First-principles data

[DFT-r2SCAN] Bi4La5Sb [I4/m, no. 87], -1% uniaxial strain along [001]: a-axis lattice constant = 10.51 Å, unit cell dimension c = 6.571 Å, crystal density = 7.564 g/cm3, mean nearest-neighbour distance = 3.286 Å, d_min(La–first shell) = 3.286 Å, longest La bond length in the first coordination shell = 3.343 Å
[DFT-PBEsol] CuLaO3 [Ama2, no. 40]: a-axis lattice constant = 5.408 Å, lattice parameter b = 12.65 Å, unit cell dimension c = 3.985 Å, crystal density = 6.101 g/cm3, mean nearest-neighbour distance = 1.949 Å